Calculated properties

Compound  System  Method  Remark  Activation energy (largest minimum-to-saddle rise) [eV]  Transition state energy with respect to the isolated reactants [eV]  Reverse activation energy, taken as the largest rise from a minimum to a saddle point [eV]
α-cristobalite SiO₂(101) terminated by 4.9 non-geminal single silanol groups per nm²  reaction O-Si(nPr)Cl2* + H2O + H2O → O-Si(nPr)Cl(OH)* + HCl + H2O (co-reactant's ligand exchange; following O-H* + Si(nPr)Cl3 → O-Si(nPr)Cl2* + HCl; the grafted Si is bonded to one O of the surface), surface cell area 1.63 nm²  ωB97M-V//r2SCAN+rVV10 with a CCSD(T) cluster correction  r2SCAN+rVV10 missed its lab check on barriers; a higher saddle may lie on the way; a lower path may exist  1.05  -0.05  0.91